Simulation summary

rhombohedral WLa6O12 [R-3]; Boltzmann equation in r2SCAN; share of the lattice thermal conductivity that is tunnelling between modes at 300 K by the Boltzmann equation in r2SCAN: 12.09 %; ratio of the lattice thermal conductivity in r2SCAN at 300 K in the best direction to that in the worst: 1.23; lattice thermal conductivity in r2SCAN at 300 K in the worst direction: 3.25 W/(m K); mean width of the phonons, as a share of their frequency, in r2SCAN at 300 K: 2.8 %; mean lattice thermal conductivity at 300 K by the Boltzmann equation in r2SCAN: 3.50 W/(m K)
orthorhombic AlGa2N3 [Imm2]; Boltzmann equation in r2SCAN; share of the lattice thermal conductivity that is tunnelling between modes at 300 K by the Boltzmann equation in r2SCAN: 0.07 %; ratio of the best direction's lattice thermal conductivity to the worst's at 300 K by the Boltzmann equation in r2SCAN: 1.32; lattice thermal conductivity in its worst direction at 300 K by the Boltzmann equation in r2SCAN: 113.80 W/(m K); mean width of the phonons, as a share of their frequency, at 300 K by the Boltzmann equation in r2SCAN: 0.33 %; mean lattice thermal conductivity at 300 K by the Boltzmann equation in r2SCAN: 126.75 W/(m K); mean lattice thermal conductivity in r2SCAN at 300 K in grains of 20 nm: 13.5 W/(m K)